First-principles data

Crystal  Case  Functional  Hirshfeld spin population on each F atom  Hirshfeld spin population on the Cl atom
gaseous CHF2Cl⁻  doublet, in loosely held pieces, anion of: chlorodifluoromethane  ωB97X-D3(BJ)  0.11  0.01